crystal; case; functional; remark; result
a free-standing (-111) film of 6 cation layers cut from monoclinic (P21/c) ZrO2; with 2 H2O taken up on each face, doped with 1 Al for Zr and 1 interstitial H per 44 Å² cell, dopants in the middle layers; r2SCAN+rVV10; not checked against measurements; solution energy (taking up corundum and H2O and giving off monoclinic ZrO2) 1.050 eV per Al
substrate-free HfO2 film 6 cation layers thick, cut parallel to the (001) plane of the antipolar Pbca crystal; orientation indexed to a 10.0 × 5.2 × 5.0 Å cell, clean slab, 1 substitutional Al at Hf sites with 1 interstitial H in each 52 Å² lateral cell, dopants one cation layer below the surface; PBEsol on r2SCAN+rVV10 geometries; "not checked against measurements; includes a lasting rearrangement of the host; includes a move of the H to the surface"; "solution energy (taking up corundum and H2O and giving off monoclinic HfO2) -0.606 eV per Al; change on doping in the vacuum-level step (face near the dopants minus far face) -0.93 eV"
free-standing slab model of the anatase (I41/amd) TiO2 (101) surface containing 6 cation layers; 2×1 cell, bare faces, 2 aluminum in place of titanium and 1 oxygen vacancy per 39 Å² cell, dopants in the first cation layer from the surface; one-shot HSE06 on r2SCAN+rVV10 orbitals and geometries; not checked against measurements; solution energy (taking up corundum and giving off rutile TiO2) 0.779 eV per Al